bromellite (BeO), Mo_i
functional: HSE06
remark: a lower state may be missing; a further charge may be stable; this method missed its lab check
minimum stable charge state: -4 e

free-standing ZrO2 slab (parent phase: polar orthorhombic Pca21, orientation: (001), cation layers: 6), polar c axis, 1 O replaced by 2 F apiece on each surface per 27 Å² cell, faces labeled by the as-cut polarization
functional: r2SCAN+rVV10
remark: not checked against measurements; the film left that phase as it relaxed, and what it became depends on the search
cation sublattice layer spacing L1–L2 (L1 at the positive face of the polarization P): 2.653 Å
cation sublattice layer spacing L2–L3 (L1 at the positive face of the polarization P): 2.632 Å
cation sublattice layer spacing L3–L4 (L1 at the positive face of the polarization P): 2.633 Å
cation sublattice layer spacing L4–L5 (L1 at the positive face of the polarization P): 2.632 Å
cation sublattice layer spacing L5–L6 (L1 at the positive face of the polarization P): 2.653 Å

amorphous In-Ga-Zn oxide (In:Ga:Zn = 4:2:3), Ga atom (bonded to 4 O; 3.26 Å from the defect) at interstitial H (charge -1; as a hydroxyl; nearest metals Zn at 2.4 Å, Ga at 2.5 Å, Zn at 3.0 Å, In at 3.2 Å and Ga at 3.3 Å)
functional: LAK on r2SCAN geometries
remark: such values missed their lab check; a learned potential made the glass; it may ionize in a larger cell; metals trap two of the electrons, and in HSE06 such forms are almost never as stable as charge +1; includes a lasting rearrangement of the glass
⁷¹Ga QCC (C_Q): 17.6 MHz

amorphous Al2O3 film on amorphous Si3N4, O atom (bonded to 1 Si at 1.67 Å and 2 Al at 1.80 to 2.25 Å; 0.4 Å into the amorphous Al2O3 from the interface) in a stack
functional: HSE06 ΔSCF
remark: atoms' shifts narrowly missed their lab check; one small model of the interface
O 1s core-level shift with respect to the mean binding energy in the a-Al2O3 interior: -0.54 eV

a-InGaZnO4 (cooling rate 270 K/ps), In atom (bonded to 6 O; to 5 O without the defect; 2.63 Å from the defect) at interstitial H (charge -1; as a hydroxyl; nearest metals Zn at 2.6 Å, In at 2.6 Å, In at 2.7 Å, Ga at 3.0 Å and In at 3.4 Å)
functional: r2SCAN
remark: such values missed their lab check, which had only other elements; a learned potential made the glass; metals trap two of the electrons, and in HSE06 such forms are almost never as stable as charge +1
C_Q (e²qQ/h) of ¹¹⁵In: 62 MHz
ηQ: 0.85

Sr-substituted polar orthorhombic ZrO2 with Sr on 3.12% of cation sites and 1.56% of the O sites vacant to compensate it, (111)-oriented film at -3% biaxial strain, single Zr31SrO63 special quasirandom structure, lowest unconstrained polarization-switching path found for 32 formula units
functional: r2SCAN
remark: not checked against measurements; the path passes a structure below both polar states
switching barrier Eb: 19.4 meV per formula unit

gaseous InMe2(iPr), name: isopropyldimethylindium
functional: ωB97M-V//ωB97X-D3(BJ)
change in cation energy upon geometry optimization from the neutral structure: -1.04 eV

one Ir atom on free-standing graphene with a Stone-Wales defect, at the first-order saddle point of the penetration path
functional: r2SCAN+rVV10
remark: the atom heals the defect; the highest hop lies on one face, not in the crossing
perpendicular distance from the mid-plane of the sheet: 1.52 Å
Bader partial charge of iridium: 0.39 e
Hirshfeld spin population of Ir, N↑ − N↓: 0.65 μB
M_tot: 1 μB
distance of closest approach between Ir and C atoms: 1.90 Å
sheet distortion energy (E_dist): 6.36 eV

TaSi2 (space group P6_222), W diffusing by the vacancy mechanism, on the Ta sublattice, in a pair with one Ta vacancy
functional: r2SCAN
remark: not checked against measurements; a lower path may be missing; activation energies built on it missed their lab check
3D migration barrier: 6.07 eV
energy of the highest solute–vacancy exchange transition state above the lowest-energy solute–vacancy pair: 6.07 eV

a single Mo adatom on α-cristobalite SiO2(101) with 4.9 F per nm², unreacted with the surface
functional: r2SCAN+rVV10
remark: this method missed its lab check; rests on an intact structure that is metastable against reacting with the surface
energy gain on adsorption of an isolated atom, E(slab) + E(free atom) − E(adatom/slab): 0.21 eV

loss of F⁻ from ScF3 on gas-phase electron attachment to leave neutral ScF2
functional: PBE0-D3(BJ)//ωB97X-D3(BJ)
remark: not checked against measurements
thermochemical threshold at 0 K: 3.42 eV

clean W(110), reaction HfCp(NMe2)3 → C11H22HfN3* + H* (by C-H scission; HfCp(NMe2)3 = (cyclopentadienyl)tris(dimethylamido)hafnium) at a full inhibitor layer of butylamine (bound by BuNH2 → C4H10N* + ½ H2; 6.1 per nm²), at a gas pressure of 10 Pa, in a 1.48 nm² simulation cell
functional: transition-state theory on r2SCAN+rVV10
remark: not checked against measurements; from a constrained structure, not a true saddle; the final products' energy is unknown; the inhibitors move aside, over an unknown barrier; with estimated vibrations
log10(r_net / s⁻¹) per site at 150 °C, competing reactions neglected: -90.6
log10(r_net / s⁻¹) per site at 250 °C, competing reactions neglected: -74.7
log10(r_net / s⁻¹) per site at 350 °C, competing reactions neglected: -63.8